Computed values

We ran DFT (r2SCAN) on BaZr2As2O [#123] and found that its highest zero-field quadrupole resonance frequency of the O nuclei is 0.346 MHz.
We ran DFT (r2SCAN) on Hf3Pd2Cu [P4/mmm] and found that its volume-normalized absorption cross section of a small nanosphere in water (400–700 nm) is 30 μm²/μm³ and its volume-normalized absorption cross section of a small nanosphere in water (700–1350 nm) is 4.6 μm²/μm³.
We ran DFT (r2SCAN) on Ca2Cu4In3 [Cmce] and found that its principal EFG component V_zz at the Ca site is 1.61 ×10²¹ V/m², its η of the EFG at Ca is 0.23, its size of the Ca NMR quadrupolar coupling C_Q is 1.58 MHz and its highest zero-field quadrupole resonance frequency of the Ca nuclei is 0.338 MHz.
When SrCaVF6 [P-31c] is calculated with r²SCAN+U, the net spin moment is 0.33 μ_B/atom.